First-principles data

| Crystal | Case | Method | Remark | Result |
|---|---|---|---|---|
| the reaction CH3C(C)CH3* → CH3C(C)CH2* + H* on Mo(110) | - | r2SCAN+rVV10//rev-vdW-DF2 | not checked against measurements | reaction energy relative to isolated adsorbed species, without coadsorbate interactions -0.78 eV |
| amorphous Y2Si2O7 | reaction Y-O + HF → Y-F + H-O of one molecule with one Y-O bond, lowest found in a search over such bonds | r2SCAN on r2SCAN+rVV10 geometries | the same calculation in r2SCAN+rVV10 missed its lab check on reaction energies; a learned potential made the glass; the search is unsure in glasses with a metal; the attacked bond doesn't fully break | overall reaction energy from the free gas molecule and guest-free glass to the product (negative if downhill) -2.14 eV |
| cleavage of adsorbed Zn(C2H5)(hfac) into surface-bound Zn(C2H5) and hexafluoroacetylacetonate fragments on Cu(111) | hfac: hexafluoroacetylacetonate | rev-vdW-DF2 | this method puts whole depositions too far uphill | reaction energy relative to isolated adsorbed species, without coadsorbate interactions 0.28 eV |
| methylated a-SiO2 slab modeling SiOCH, bearing 2.8 Si-CH3 groups and 1.4 OH groups per nm² | reaction [C2H3O2]* + CoCp2 → C5H5* + [C2H3O2]Co(C5H5) (CoCp2 = bis(cyclopentadienyl)cobalt) at a full inhibitor layer of acetic acid (bound by AcOH + OH* → C2H3O2* + H2O; 0.7 per nm²), 1.45 nm² cell | rev-vdW-DF2//r2SCAN+rVV10 | not checked against measurements; one patch of a glass that a learned potential made; the by-product is still bonded; the slab may have a lower form | energy change on going from the separated reactants to an intermediate that retains the by-product 1.15 eV |
| adsorbate reaction HI* + O* ⟶ OH* + I* on the (0001) surface of cobalt | - | optB88-vdW//rev-vdW-DF2 | not checked against measurements | reaction energy relative to isolated adsorbed species, without coadsorbate interactions -1.76 eV |
| a-HfO2 slab with 6.7 surface OH per nm² | reaction Hf(NMe2)4 → HfC8H24N4(H)* (in which the surface's O-H bond parts, with what it took from the surface in brackets; Hf(NMe2)4 = tetrakis(dimethylamido)hafnium) at a full inhibitor layer of ethanol (bound by EtOH + OH* → C2H5O* + H2O; 5.9 per nm²), 1.19 nm² cell | rev-vdW-DF2//r2SCAN+rVV10 | not checked against measurements; a product has no bond to the surface, and might desorb; one patch of a glass that a learned potential made | adsorbed-product state energy with respect to the isolated reactants 1.14 eV |
| a-TiO2 slab with 4.1 surface OH per nm² | reaction Hf(OiPr)4 → Hf(OiPr)3* + OiPr* (Hf(OiPr)4 = tetraisopropoxohafnium), 1.46 nm² cell | HSE06-D3(BJ)//r2SCAN+rVV10 | not checked against measurements; one patch of a glass that a learned potential made | adsorbed-product state energy with respect to the isolated reactants -2.56 eV |
| decomposition step of surface-bound cyclic CH(O)CHCHCHCHCH to cyclic CCH(O)CHCHCHCH plus adsorbed H on Ru(10-11) | - | optB88-vdW//rev-vdW-DF2 | not checked against measurements | reaction energy relative to isolated adsorbed species, without coadsorbate interactions 0.13 eV |
| amorphous Al2O3 with 7.2 OH per nm² | reaction SiMe2(nOct)(NMe2) → SiMe2(nOct)* + NMe2* (SiMe2(nOct)(NMe2) = (dimethylamino)dimethyl(octyl)silane), 2.22 nm² cell | rev-vdW-DF2//r2SCAN+rVV10 | not checked against measurements; one patch of a glass that a learned potential made; other bonds change too; the slab has a lower form | adsorbed-product state energy with respect to the isolated reactants -0.67 eV |
| reaction Ni(CH3NC(CH3)NCH2)* → Ni* + CH3NC(CH3)NCH2* on Ni-terminated δ-Ni2Si(100) (axes b < a < c) | - | RPBE//rev-vdW-DF2 | this method puts whole depositions too far uphill | reaction energy relative to isolated adsorbed species, without coadsorbate interactions -0.07 eV |
| hydroxylated hexagonal La2O3(0001), with 10.0 OH per nm² | reaction SiMe3(NMe2) → SiMe3* + NMe2* (with further changes of bonds; SiMe3(NMe2) = (dimethylamino)trimethylsilane), 1.20 nm² cell | ωB97M-V//r2SCAN+rVV10 | not checked against measurements; other bonds change too; the slab has a lower form; the surface has many forms, and lower ones may exist | adsorbed-product state energy with respect to the isolated reactants -1.72 eV |
| SiCO glass without hydrogen (carbon content 9 at.%, represented by Si42C10O64) | reaction Si-O + H2O → Si-OH + H-O of one molecule with one Si-O bond, mean over 3 typical bonds | r2SCAN+rVV10 | this method missed its lab check on reaction energies; the glass is a bond-switching model; at some sites the attacked bond doesn't fully break | overall reaction energy from the free gas molecule and guest-free glass to the product (negative if downhill) 0.40 eV |
| bare bixbyite In2O3(111) | ligand transfer O* + SF4 → O-SF3* + F*, which hands F to a top In atom (originally bonded to 5 O), 1.78 nm² cell | RPBE//r2SCAN+rVV10 | not checked against measurements; other bonds change too; the ligand ends on another atom | reaction energy from the separated reactants to the product -1.55 eV |
| reaction of adsorbed Nb(CH3O)5 with adsorbed H to form adsorbed Nb(CH3O)4 and adsorbed CH3OH on the Si-terminated (10-12) facet of NbSi2 | - | RPBE//rev-vdW-DF2 | this method puts whole depositions too far uphill | reaction energy relative to isolated adsorbed species, without coadsorbate interactions 0.32 eV |
| surface reaction CpH(ads) → Cp(ads) + H(ads) on RhAl(110) with Al/Rh termination | - | RPBE//rev-vdW-DF2 | not checked against measurements | reaction energy relative to isolated adsorbed species, without coadsorbate interactions 0.08 eV |
| reaction AlCpCl* → AlCl* + (Cp)* on Al-terminated Al3Ti(110) | - | rev-vdW-DF2 | this method puts whole depositions too far uphill | reaction energy relative to isolated adsorbed species, without coadsorbate interactions 0.42 eV |